First-principles data

formula	case	theory	remark	C 1s core-level binding energy (CLBE, from the surface's pre-adsorption vacuum level, aligned to one measured peak) [eV]
(101)-oriented α-cristobalite SiO₂ with a single-silanol surface concentration of 4.9 × 10¹⁴ cm⁻²	C atom (in C6H15HfO3; bonded to 3 H and C; one of 4 alike) of the adsorbed product of the step O-Hf(OiPr)3* + H2O → O-Hf(OH)(OiPr)2* + iPrOH (earlier: Hf(OiPr)4 monomer binds at O-H and loses OiPr as iPrOH), coverage 0.61 per nm²	HSE06 ΔSCF on r2SCAN+rVV10 geometries	its lab check passed, but had no case like this; the product may have lower forms	290.06